Simulation summary

We ran DFT (PBEsol) on the V-Mo compound V2Mo5 in C2/m, No. 12 and found that its density of states within about 0.2 eV of the Fermi level is 0.560 states/eV per atom, its shear modulus (Hill average) is 110.4 GPa, its Young's modulus (Hill average) is 290.0 GPa, its Poisson's ratio (Hill average) is 0.313, its longitudinal speed of sound in a polycrystal is 6.556 km/s and its transverse speed of sound in a polycrystal is 3.419 km/s. We ran DFT (PBEsol) on the Zr-Ta-Al compound ZrTa2Al4 in I4/mmm, No. 139 and found that its density of states within about 0.2 eV of the Fermi level is 0.321 states/eV per atom, its shear modulus (Hill average) is 95.93 GPa, its Young's modulus (Hill average) is 235.2 GPa, its elastic constant C11 is 244.1 GPa, its elastic constant C12 is 107.9 GPa and its elastic constant C13 is 76.95 GPa.